rhombohedral BaLi$_{4}$Sb$_{2}$ (R$\bar{3}$m, No. 166) by r2SCAN meta-GGA -> hole mass (harmonic mean over directions) 0.362 m_e
tetragonal AgCdO$_{4}$Sb (I$\bar{4}$, No. 82), in the AgZnSbO$_{4}$ lattice by r2SCAN meta-GGA -> mean distance to the nearest neighbour 1.968 Å, mean distance from the Cd site to its 4 nearest neighbours 2.136 Å